DFT results

NiAl (CsCl structure) Σ3 (111)[1-10] STGB containing Co substituted for Ni, solute coverage of 1.76 nm⁻² by DFT (PBEsol) (remark: the functionals differ on the solute's moment) => magnetic moment of the Co solute 0.00 μB